Simulation summary

| formula | space group | functional | N(E) within ~0.4 eV of E_F [states/eV per atom] |
|---|---|---|---|
| CsGaP | Immm | hybrid DFT (HSE06) | 0.102 |